Calculated properties

Q: What does HSE06 ΔSCF on r2SCAN geometries give for an O atom (neighbours Ga at 1.80 Å (which has 4 O), Zn at 1.91 Å (4 O), Ga at 1.97 Å (4 O); 2.47 Å from the defect) at interstitial H (charge -1; as H on metal; nearest metals Ga at 1.6 Å, Zn at 2.1 Å, In at 2.8 Å, Zn at 3.0 Å and Zn at 3.2 Å) in amorphous In-Ga-Zn oxide (In:Ga:Zn = 1:2:1) (remark: not checked against measurements; a learned potential made the glass; usually not the lowest form at this charge; without the cell's charged background, about 0.2 eV higher per unit of positive charge)?
A: The core-electron binding energy shift ΔCEBE of O 1s from the O mean in the defect-free film is -0.25 eV.

Q: What does LAK on r2SCAN geometries give for an O atom (bonded to 4 Ga; 2.84 Å from the defect) at interstitial H (charge +1; as a hydroxyl; nearest metals Ga at 2.5 Å, Ga at 2.5 Å, Ga at 2.7 Å, Ga at 2.9 Å and Ga at 3.1 Å) in amorphous Ga2O3 (remark: such values missed their lab check; a learned potential made the glass)?
A: The ¹⁷O quadrupolar coupling constant C_Q is -1.19 MHz.

Q: What does RPBE ΔSCF on r2SCAN+rVV10 geometries give for a C atom (in C7H9Ru; bonded to 3 C and Ru) of the adsorbed product of the step Ru(EtCp)2 → Ru(EtCp)* + EtCp* on Ir(111), with a quarter layer of O in fcc hollows (2×2) (coverage 0.98 per nm²) (remark: not checked against measurements; the product may have lower forms)?
A: The core-level C 1s binding-energy shift (relative to C bonded to 3 C and Ru in gaseous Ru(EtCp)2, after adding the adsorbate-free surface's work function) is 0.26 eV.

Q: What does r2SCAN meta-GGA give for a Mo interstitial in GaAs (total magnetic moment 1 μB for q = +1 and 0 μB for q = 0) (remark: such energies were too low in their lab check)?
A: The vertical emission energy for radiative electron capture at charge state +1 is 0.17 eV, the vertical optical transition energy for electron ionization at q = 0 is 0.48 eV, the vertical emission energy for radiative capture of a hole by the defect in charge state 0 is 0.47 eV and the E_opt (vertical), hole photoionization to the valence band from charge +1 is 0.78 eV.

Q: What does LAK on r2SCAN geometries give for a Zn atom (bonded to 3 O; 3.02 Å from the defect) at an O vacancy with one H 3.5 Å away (charge -1; as H on metal; the missing O was bonded to 1 In and 3 Zn; the metals nearest to the vacant site are In at 1.6 Å, Zn at 1.9 Å, Zn at 2.6 Å, Zn at 2.6 Å and Zn at 3.0 Å) in amorphous indium-zinc oxide (1:5 In:Zn) (remark: such values missed their lab check; a learned potential made the glass; metals trap two of the electrons, and in HSE06 such forms are almost never as stable as charge +1; includes a lasting rearrangement of the glass)?
A: The nuclear quadrupole coupling constant C_Q of ⁶⁷Zn is 53.5 MHz.

Task: estimate the binary-encounter-Bethe (BEB) theory on G0W0 levels//ωB97X-D3(BJ) result for gaseous SiS (name: silicon monosulfide) (remark: this method missed its lab check).
Answer: peak electron-impact TICS 7.69 Å²

Task: estimate the harmonic transition-state theory on optB88-vdW//rev-vdW-DF2 result for the reaction Ru(dmpd)2* → Ru(dmpd)* + dmpd* on Ru(0001) precovered with 5.0 H per nm² (1.59 nm² cell, dmpd: 2,4-dimethylpentadienyl) (remark: the same calculation in rev-vdW-DF2 missed its lab check on clean surfaces' barriers; the barrier may be far too high, as the path may not begin at the reactant's lowest pose; the search may have missed a lower arrangement of the layer; any barrier to entering the layer is left out; DFT didn't follow the whole path; the saddle is mainly another motion than the bond's breaking; may be too fast, as any rise to the separated fragments isn't counted).
Answer: log10 of the probability of reaction per impinging gas molecule at 300 °C, provided the layer does not block it -0.2

Task: estimate the HSE06 hybrid DFT result for a Cd substitutional on Si in 4H-SiC (4H polytype, charge +1, spin 3/2, on the hexagonal site of Si, about C3v symmetry, nucleus: C with 3 Si at 1.86 Å and 1 Cd at 2.18 Å, with the most spin, mean of 4 alike).
Answer: isotropic ¹³C hyperfine coupling constant 11.4 MHz, axial component b of the carbon-13 hyperfine tensor (A∥ = a + 2b) 13.5 MHz, atomic spin population (Voronoi partitioning) 0.457 electrons, s-projected spin magnetization within the atom's PAW sphere 0.013 electrons and p-projected spin magnetization within the atom's PAW sphere 0.248 electrons

Q: What does HISS give for Te on O's site in α-Al2O3 (R-3c) (net spin 1 μB at charge +5 and 0 μB at charge +4, in a metastable form at charge +4) (remark: it has rearranged away from the named sites; an unsure charge correction; such barriers missed their lab check, and real ones can be far lower)?
A: The classical h⁺ capture barrier (CCD curve crossing, q_initial = +4) is 0.23 eV and the Marcus barrier height for hole trapping at the defect with charge +4 is 0.21 eV.

Q: What does r2SCAN meta-GGA give for an O atom (bonded to 2 Ga and 1 Zn; 2.60 Å from the defect) at an O vacancy holding two H (charge 0; as two H on metals; the missing O was bonded to 2 Ga and 1 Zn; nearest metals Ga at 1.7 Å, Ga at 1.9 Å, Zn at 2.0 Å, Ga at 3.0 Å and Ga at 3.2 Å) in amorphous gallium-zinc oxide (5:1 Ga:Zn) (remark: such values missed their lab check; a learned potential made the glass)?
A: The ¹⁷O quadrupolar coupling constant C_Q is 4.65 MHz and the η (EFG) is 0.50.

Task: estimate the r2SCAN with HSE06 band edges result for a Ni substitutional on Ge in GeSi3 (No. 115) (atomically ordered alloy) (remark: this method missed its lab check).
Answer: highest stable defect charge state 1 e

Q: What does HSE06 on r2SCAN geometries give for a Ga atom (bonded to 5 O at 1.87 to 2.21 Å) in amorphous InGaZnO_x (In/Ga/Zn molar ratio 3/2/1) (melt-quench model no. 4, without defects) (remark: such values missed their lab check; a learned potential made the glass)?
A: The ⁷¹Ga quadrupole coupling C_Q (eQV_zz/h) is 17.6 MHz.

Q: What does RPBE//r2SCAN+rVV10 give for the reaction O-SiH2(NEt2)* + O3 → O-SiH(NEt2)(OOOH)* (oxidant's insertion; following O-H* + SiH2(NEt2)2 → O-SiH2(NEt2)* + HNEt2; the grafted Si is bonded to one O of the surface) on alpha-cristobalite SiO2 (101) surface, single silanol coverage 4.9 /nm² (1.63 nm² simulation cell) (remark: not checked against measurements; a lower path may exist; one determinant describes ozone poorly)?
A: The energy barrier measured from the adsorbed state is 0.34 eV, the ΔE‡ measured from the infinitely separated reactants is 0.27 eV and the reverse barrier height E_b,rev is 3.16 eV.

Q: What does r2SCAN meta-GGA give for cleavage along the (210) plane of SrO (No. 225) (interlayer spacing 1.15 Å at the cut, mixed Sr/O termination on both faces) (remark: on a k-mesh that may miss the band edges)?
A: The calculated band-gap energy at an unrelaxed cleavage opening of 0.15 Å is 3.76 eV, the calculated band-gap energy at an unrelaxed cleavage opening of 0.3 Å is 3.71 eV, the calculated band-gap energy at an unrelaxed cleavage opening of 0.45 Å is 3.66 eV, the calculated band-gap energy at an unrelaxed cleavage opening of 0.6 Å is 3.62 eV, the calculated band-gap energy at an unrelaxed cleavage opening of 0.8 Å is 3.55 eV and the calculated band-gap energy at an unrelaxed cleavage opening of 1.05 Å is 3.47 eV.

Task: estimate the RPBE//rev-vdW-DF2 result for an adlayer of HfCp on Si-terminated HfSi(210) (axes b < c < a) (periodic surface cell of 2.14 square nanometres) (remark: not checked against measurements; at best metastable in rev-vdW-DF2; a forced packing, past saturation).
Answer: adsorbate formation energy averaged over the layer, 5.6 nm⁻², with chemical potentials set by Hf(s), CH4(g) and H2(g) 7.37 eV

Task: estimate the r2SCAN+rVV10 result for wurtzite Al0.75Sc0.25N doped with Hf (6.25% of cation sites), charge-compensated by cation vacancies (2.08% of cation sites) (biaxially strained (-3%) (0001) film, single Al32Sc12Hf3N48 SQS, coherent polarization reversal through the layered hexagonal phase) (remark: this method missed its lab check; real films switch at far lower fields).
Answer: intrinsic coercive field for forward switching, from the steepest slope of the energy path 32.4 MV/cm and ideal coercive field from the steepest point of the switching energy profile, backward 32.7 MV/cm